RPBE ΔSCF on r2SCAN+rVV10 geometries predicts that a surface Ta atom (bonded to H and 5 N, and to B of the adsorbate; 0.6 Å below the adsorbate-free surface's top heavy atom; one of 2 alike) beside reacted B2H6 (rearranged) on distorted cubic TaN(100) without adsorbates (adsorbed at an areal density of 0.65/nm²) (remark: its lab check passed, but had no case like this; the thin slab distorts; the surface is metastable, as it has a lower form; the slab is probably too thin, so it may be 0.4 eV off; other products may be lower) has a tantalum 4f7/2 core-electron binding energy shift (ΔCEBE) from the same level in the substrate of -0.28 eV.